Task: estimate the r²SCAN result for Ti substituting for Sc in Mg9LaSc2 in C2/m (1 in 6).
Answer: lattice constant a 10.26 Å, lattice constant b 5.932 Å, lattice constant c 10.27 Å, mean distance from the doped site to its 15 nearest neighbours 3.427 Å and change in volume per atom -0.765 %

Task: estimate the optB88-vdW result for a (110)-oriented surface of AuAgSb in F-43m (d_slab = 4.5 Å).
Answer: density of states within about 0.2 eV of the Fermi level 0.535 states/eV per atom

Task: estimate the r²SCAN result for the neutral Bi vacancy (V_Bi) in La3Sn4Bi in I4/mcm (32-site supercell, all Δμ = 0 relative to the elemental phases).
Answer: formation energy 1.8 eV

Q: What does r²SCAN give for Ga substituting for Al in ZrNbAlC in P63mc (1 in 8)?
A: The density of states within about 0.4 eV of the Fermi level is 0.335 states/eV per atom.

Q: What does BEEF-vdW give for the (010) surface of Ba2ZnNAs in P21/m (8.3 Å film)?
A: The ionization energy is 3.2 eV.

Task: estimate the SCAN+rVV10 result for Zr substituting for Sc (next to 5 As and 1 Te) in Sc4As3Te in Cmmm (1 in 16).
Answer: density of states within about 0.4 eV of the Fermi level 0.319 states/eV per atom

Task: estimate the LDA result for Sb substituting for Se (site 2 of 2) in Mg2SeTe in Cm (1 in 12).
Answer: net spin moment of the cell 1 μB and largest spin moment on one atom 0.536 μB

Task: estimate the HSEsol result for a two-dimensional crystal of GaAlS3 in Cmc21 (1L).
Answer: calculated band gap 3.9 eV

Task: estimate the r2SCAN+rVV10 result for a neutral S interstitial in NbS2F2 in P-1 (30-atom cell, from the pure elements).
Answer: formation energy 1.8 eV

Q: What does PBEsol give for a substitutional Au impurity at the Pd site (Au_Pd) (site 2 of 5) in Sc3Pd12Al in P4/mmm (substitution level 1/24)?
A: The density of states within about 0.4 eV of the Fermi level is 0.653 states/eV per atom.

Task: estimate the HSE06+D3(BJ) result for the neutral S vacancy (V_S) (site 4 of 7) in Mo4S7Te in Cm (24-atom supercell).
Answer: calculated widest gap near the Fermi level 0.442 eV and calculated gap between filled and empty levels 0.442 eV

Task: estimate the PBEsol result for rock-salt scandium monosulfide.
Answer: density of states within about 0.4 eV of the Fermi level 0.534 states/eV per atom

Task: estimate the PBEsol result for a substitutional Ni impurity at the Pd site (Ni_Pd) (site 3 of 5) in TaPd14Cu in P4/mmm (substitution level 1/28).
Answer: density of states within about 0.4 eV of the Fermi level 1.086 states/eV per atom, spin polarisation near the Fermi level -5.21 %, net spin moment of the cell 0.885 μB and largest spin moment on one atom 0.511 μB

Q: What does r²SCAN give for RuPdO4 in Cmmm?
A: The density of states within about 0.2 eV of the Fermi level is 0.595 states/eV per atom.

Q: What does PBEsol give for a substitutional Ba impurity at the Rb site (Ba_Rb) (site 1 of 2) in Rb2InBiBr6 in R3 (substitution level 1/6)?
A: The substitution energy is -0.5 eV.

Q: What does r²SCAN give for a (110)-oriented surface of La2RhSn4 in Amm2 (d_slab = 4.8 Å)?
A: The surface energy is 0.9 J/m2.